## Nb3CN2 in C2/m
PET-OMAD-S (machine-learned potential) results
remark: without LO-TO splitting
highest Γ-point phonon frequency: 654 cm-1